Simulation summary

Ir2V [Immm, No. 71] by PBE -> E_f -0.4 eV/atom
Ir7V [P4/mmm, No. 123] by PBE -> E_f -0.2 eV/atom
Al2Li2SeSCl4 [P2, No. 3] by r2SCAN+rVV10 -> E_f -1.7 eV/atom
Co3V2O8 (cobalt orthovanadate) [C2/m, No. 12] by r2SCAN+U -> ρ 4.47 g/cc, formation energy with respect to competing phases 70 meV atom⁻¹ [experiment: Co3V2O8 (orthorhombic, Cmce): density = 4.7 g/cm³]
Sn2Al2Na3Sb [Cmcm, No. 63] by r2SCAN+rVV10 -> total magnetic moment per atom 0.0 μB per atom
layered lithium cobalt oxide by r2SCAN+U -> total magnetic moment per atom 0.0 μB per atom
Ni2P2O7 (nickel pyrophosphate) [P-31m, No. 162], gap: HSE06, wavelength: 589, thickness: 500 by r2SCAN+U with independent particles and HSE06's gap, at long wavelengths -> independent-particle refractive index in the long-wavelength limit 1.67, static birefringence Δn (IPA) 0.035
Al2Fe3Ge [P6/mmm, No. 191] by r2SCAN (remark: the magnetic order is undecided) -> largest atomic magnetic moment 2.08 μ_B, saturation magnetisation μ_0M_s 0.75 T, abs(P(EF)) 15 %, magnetic energy difference ΔE = E_other − EFM (lowest-energy other order) -0.2 meV per magnetic atom